{"compound": "V_As–O pair near the Al2O3/In0.5Ga0.5As(001) heterointerface, cation-terminated substrate", "system": "depth 2.0 Å in In0.5Ga0.5As from interface 1, upper cation-terminated In0.5Ga0.5As(001)/Al2O3 interface", "method": "HISS", "remark": "one site in one model; includes a wider rearrangement of the stack; not checked against measurements", "energy change upon passivation, with atoms supplied by or released as O2 molecules and the Fermi energy at the center of the In0.5Ga0.5As bandgap (negative when exothermic) [eV]": -3.14, "passivation reaction energy (negative if exothermic) from H2O, releasing H2 (Fermi level at mid-gap of In0.5Ga0.5As) [eV]": -0.38}
{"compound": "Si(001)/Si4O5N2 system", "system": "Si dangling bond (backed by three Si, a centre of the Pb family) with added O near the interface, Si side of interface 1, d = 0.9 Å", "method": "HISS", "remark": "one site in one model; the site was built around H, so may be tight; a lower structure may be missing; the passivant also bonds to other atoms; its rebonding leaves an atom further out short of a bond; not checked against measurements", "defect passivation energy with chemical potentials set by O2 molecules (Fermi energy at Si midgap, negative if exothermic) [eV]": -3.90, "energy of passivation by H2O with release of H2 (exothermic if negative), Fermi level at mid-gap of silicon [eV]": -1.14}